Crystal  Space group  Theory  Ratio of coherence conductivity κ$_{c}$ to total lattice thermal conductivity κ$_{L}$ at 300 K (BTE with the r2SCAN functional) [%]  Maximum-to-minimum directional phonon thermal conductivity ratio at 300 K from vdW-corrected r²SCAN  r2SCAN BTE phonon thermal conductivity κ$_{ph}$ in the direction of poorest heat conduction at 300 K [W m-1 K-1]  r2SCAN+vdW average phonon linewidth-to-frequency ratio at 300 K [%]  Tr(κ$_{L}$)/3 at 300 K from DFT (r2SCAN) and the Boltzmann transport equation [W m-1 K-1]
triclinic ReTe$_{2}$  P$\bar{1}$  Boltzmann equation in r2SCAN+rVV10  0.00  12.5  1.87  0.4  15.30